MoN2W (space group No. 164)
functional: AM05
density of states N(E) averaged over approximately E_F ± 0.2 eV: 0.432 states/eV per atom
⟨v_F⟩: 7.447 10⁵ m/s

cubic perovskite NbO3Sr (space group No. 221), at 5 GPa
functional: PBEsol
remark: doubtful
density of states N(E) averaged over approximately E_F ± 0.2 eV: 0.228 states/eV per atom

S2SnTaTe2, sheet
functional: PBEsol+SOC
density of states N(E) averaged over approximately E_F ± 0.2 eV: 0.328 states/eV per atom

SbSe5Ta (space group No. 107)
functional: LDA
density of states N(E) averaged over approximately E_F ± 0.2 eV: 0.472 states/eV per atom

As2In4NP (space group No. 160)
functional: vdW-DF-cx
density of states N(E) averaged over approximately E_F ± 0.2 eV: 0.093 states/eV per atom

N3NbTaV (space group No. 156)
functional: PBEsol
density of states N(E) averaged over approximately E_F ± 0.2 eV: 0.117 states/eV per atom

PdS6Ta2 (space group No. 12), +3.38% shear strain between [010] and [001]
functional: vdW-DF-cx
density of states N(E) averaged over approximately E_F ± 0.2 eV: 0.142 states/eV per atom
elastic strain energy: 2.071 meV atom⁻¹
shear stress σ_s: 1.025 GPa

Au8S (space group No. 216)
functional: LDA
density of states N(E) averaged over approximately E_F ± 0.2 eV: 0.163 states/eV per atom

HfN2Ti (space group No. 12), +0.8% biaxial strain in the (001) plane
functional: r2SCAN+rVV10
density of states N(E) averaged over approximately E_F ± 0.2 eV: 0.401 states/eV per atom

MoO6Re (space group No. 25), -4.5% uniaxial strain along [010], other dimensions held
functional: PBEsol
density of states N(E) averaged over approximately E_F ± 0.2 eV: 0.153 states/eV per atom
σ (uniaxial, tension positive): -23.91 GPa

Cr3Si-type Nb3Rh, -1.5% uniaxial strain along [110]
functional: PBE
density of states N(E) averaged over approximately E_F ± 0.2 eV: 0.771 states/eV per atom
elastic strain energy: 2.690 meV atom⁻¹
σ (uniaxial, tension positive): -3.076 GPa

Cu3Mg3Sb4 (space group No. 215)
functional: PBEsol+D3
density of states N(E) averaged over approximately E_F ± 0.2 eV: 0.455 states/eV per atom